Simulation summary

TiCl₄ adsorbate on the clean (111) surface of platinum, coverage 0.94 per nm², intact | vdW-DF2 | length of the shortest adsorbate-to-surface Ti-Pt bond: 2.43 Å